HSE06 gives triclinic C$_{12}$H$_{12}$N$_2$ (space group No. 2) a computed least direct gap of 3.95 eV and a computed band gap with spin-orbit coupling of 3.95 eV.
r2SCAN+rVV10 gives K3Nd3US8 (space group R-3m, no. 166) (remark: 4f levels left out) a computed least direct gap of 0.78 eV.
HSE06 gives trigonal RbNaPtCl$_6$ (space group No. 149) a computed least direct gap of 3.64 eV, a computed band gap with spin-orbit coupling of 3.50 eV and a computed least direct gap with spin-orbit coupling of 3.51 eV.
HSE06 gives rhombohedral TlTmSe$_2$ (space group No. 166) (remark: 4f levels left out) a computed least direct gap of 2.56 eV, a computed band gap with spin-orbit coupling of 1.43 eV and a computed least direct gap with spin-orbit coupling of 2.40 eV.